A C atom (bonded to 3 H and Al; one of 2 alike) of intact adsorbed AlMe2(OiPr) on trimethylsilylated α-cristobalite SiO2(101) (2.4 OSiMe3/nm², 2.4 OH/nm²) (adsorbed at an areal density of 0.61/nm²) was studied in HSE06 ΔSCF on r²SCAN+rVV10 geometries (remark: its lab check passed, but had no case like this; one of several forms of this termination), where its C 1s BE (vs. E_vac of the adsorbate-free surface, one-point calibration to experiment) equals 287.49 eV.